* tungsten (W) (Im-3m, No. 229), Ar randomly substituted for W, c = 6.0/100 per lattice site: PBEsol typical nearest-neighbour Ar–Ar separation 2.95 Å, typical nearest-neighbor distance from Ar to W 2.58 Å, typical nearest-neighbour W–W separation 2.68 Å
* clean Cu2O(111) surface, Si atom (in SiH3; bonded to 3 H, and to 3 Cu of the surface) of reacted Si2H6 (split into SiH3 (on Cu and O) and SiH3 (on Cu)), coverage 0.81 × 10¹⁴ cm⁻²: HSE06 ΔSCF on r2SCAN+rVV10 geometries (remark: its lab check passed, but had no case like this; another termination may be more stable; the surface is metastable, as it has a lower form; includes a rearrangement of the slab; other products may be lower) binding energy E_b of the silicon 2p3/2 level with respect to the vacuum level of the surface without adsorbates (calibrated to one measured line) 105.57 eV
* clean TiN(100) surface after addition of 1.4 H/nm², recoil ejection of TiH from the surface, whole TiH group kicked along the outward surface normal, 5 Ti–N bonds to the surface, group's Ti atom 1.75 Å below the topmost atom, 0.71 nm² cell, 0 K: PBEsol on r2SCAN geometries (remark: not checked against measurements) unrelaxed binding energy of TiH (cost of removal as a neutral unit, all atoms fixed) 9.69 eV
* amorphous InGaZnO4, reaction Zn-O + CH3OH → Zn-OCH3 + H-O of one molecule with one Zn-O bond, at one 1.99 Å bond picked as typical, with the attacked Zn bonded to 5 O, and the leaving O to 3 Zn and 1 Ga at angles of 101°, 105° and 132° to the bond, with the molecule beside it, before it reacts: r2SCAN+rVV10 (remark: a learned potential made the glass; other bonds change too) q_Bader(attacked Zn) 1.31 e, Bader effective charge of the departing O atom -1.27 e, Bader charge on the O atom of the molecule -1.22 e, q_Bader(transferred H) 0.63 e